{"compound": "isolated slab with 6 metal-atom layers built from bulk antipolar Pbca Hf0.5Zr0.5O2 in the (010) orientation", "system": "indexed on a 10.0 × 5.2 × 5.1 Å cell, Hf and Zr in alternate planes, at +3% biaxial strain, bare", "method": "one-shot HSE06 on r2SCAN+rVV10 orbitals and geometries", "remark": "not checked against measurements", "energy of the equally strained crystal that it was cut from relative to the bulk monoclinic (P21/c) phase without strain [meV per cation]": 132.3}
{"compound": "a free-standing (011) film of 8 cation layers cut from polar orthorhombic (Pca21) ZrO2", "system": "polar axis c, at +3% biaxial strain, bare, faces named by its polarization as cut", "method": "PBEsol on r2SCAN+rVV10 geometries", "remark": "not checked against measurements", "energy of the equally strained crystal that it was cut from relative to the bulk monoclinic (P21/c) phase without strain [meV per cation]": 121.8}